Calculated properties

| formula | space group | functional | mean distance from Se to its 4 nearest neighbours [Å] |
|---|---|---|---|
| BeCu2GeTe3Se | P1 | r2SCAN | 2.387 |